First-principles data

Task: estimate the rVV10 result for a phosphorus substitutional on sulfur (site 3 of 5) in Hf4NbS10 (space group C2/m) (1 of 30 replaced).
Answer: density of electronic states g(E) within roughly 0.4 eV on either side of the Fermi level 0.248 states/eV per atom

Q: What does HSE give for W2Ru2Cu3Ni (space group Fmmm)?
A: The elastic Debye temperature θ_D is 308.1 K.

Task: estimate the r²SCAN result for a substitutional magnesium atom in fcc Au (1 of 27 replaced).
Answer: lattice parameter a 4.122 Å, mean distance between the dopant and its 12 nearest neighbours 2.885 Å and relative change in volume per atom -0.090 %

Q: What does r2SCAN-L give for Mg3Ag4Al (space group R-3m)?
A: The density of electronic states g(E) within roughly 0.4 eV on either side of the Fermi level is 0.263 states/eV per atom.